First-principles data

According to r²SCAN+rVV10, Rb₄U₃O₈(AsO₄)₂ [P2₁/m] has a formation enthalpy of -2.6 eV/atom.

According to r²SCAN+U+rVV10, crednerite CuMnO₂ has a rigidity modulus of 43 GPa and an elastic modulus of 117 GPa.